Simulation summary

formula	space group	system	theory	biaxial modulus in the linear elastic regime [GPa]
HfO2	P2_1/c	baddeleyite phase, a < b < c, β = 100°, equibiaxial tensile strain in the (001) plane, relaxed along the plane normal	r²SCAN	448